DFT results

Formula; Space group; Method; Calculated band gap [eV]; measured
WRu; P4/mmm; GGA-PBEsol; 0.0; WRu (phase not stated): band gap 0 eV (a metal, no gap)
silver dithionate; P2₁/m; PBE+D3(BJ); 1.4; -